Simulation summary

Q: What does PBEsol give for Hf0.25Zr0.75O2:Ga (Pca2₁, 12.5% cation-site substitution, 3.12% of O sites vacant for charge balance) (stress-free, one quasi-random Zr21Hf7Ga4O62 cell, uniform polarization reversal with oxygen crossing the cation planes, through Pbcm) (remark: the same calculation in r2SCAN+rVV10 missed its lab check; the polar phase is strongly distorted; includes an atom's hop to another site; real films switch at far lower fields)?
A: The E_c,int from the path's maximum slope, forward direction is 16.3 MV/cm and the intrinsic E_c from the steepest slope of the path (backward) is 13.4 MV/cm.

Q: What does LDA give for cation-deficient wurtzite AlN with 2.08% of cation sites vacant to compensate Zr on 6.25% of cation sites ((0001) film at +1% biaxial strain, one quasi-random Al44Zr3N48 cell, uniform polarization reversal through the layered hexagonal structure) (remark: the same calculation in r2SCAN+rVV10 missed its lab check; real films switch at far lower fields)?
A: The E_c,int from the path's maximum slope, forward direction is 24.0 MV/cm and the intrinsic E_c from the steepest slope of the path (backward) is 24.1 MV/cm.

Q: What does LDA give for polar orthorhombic (Pca21) Hf0.5Zr0.5O2 with Al on 6.25% of the cation sites and Ta on 6.25% of the cation sites ((001) film at -2% biaxial strain, one quasi-random Hf14Zr14Al2Ta2O64 cell, uniform polarization reversal with oxygen crossing the cation planes, through Pbcm) (remark: the same calculation in r2SCAN+rVV10 missed its lab check; real films switch at far lower fields)?
A: The E_c,int from the path's maximum slope, forward direction is 15.3 MV/cm and the intrinsic E_c from the steepest slope of the path (backward) is 13.6 MV/cm.

Task: estimate the r2SCAN+rVV10 result for Hf0.5Zr0.5O2:Mg (Pca2₁, 6.25% cation-site substitution, 3.12% of O sites vacant for charge balance) ((111) film at 0% biaxial strain, one quasi-random Hf15Zr15Mg2O62 cell, uniform polarization reversal through the tetragonal structure) (remark: this method missed its lab check; the tetragonal structure is distorted; real films switch at far lower fields).
Answer: E_c,int from the path's maximum slope, forward direction 10.0 MV/cm and intrinsic E_c from the steepest slope of the path (backward) 9.1 MV/cm